First-principles data

We ran ωB97M-V/SMD//B3LYP-D4 on aq. H$_{2}$O$_{2}$ oxidation of In(OH)$_{2}$(H$_{2}$O)-SbH$_{2}$ (In-Sb bond, InSb cluster model) (3 additional explicit water molecules, 1 M etchant, stepwise oxidation) (remark: this method missed its lab check; probably too high, as this functional overestimates saddles with a long O-O bond; the metal has fewer neighbors than in many solids, so may react far more easily than its film; the metal may hold too few waters; ωB97M-V's barriers on metals are below measured ones) and found that its in vacuo electronic energy contribution to the free energy of activation at 25 °C is 118.4 kJ mol⁻¹, its continuum solvation component of the Gibbs free energy barrier at 25 °C is 5.2 kJ mol⁻¹, its zero-point correction to the Gibbs free energy barrier at 25 °C is -8.1 kJ mol⁻¹, its thermal enthalpy contribution to ΔG‡ at 25 °C is 1.0 kJ mol⁻¹ and its entropic contribution (−TΔS‡) to the Gibbs free energy of activation at 25 °C is 1.4 kJ mol⁻¹.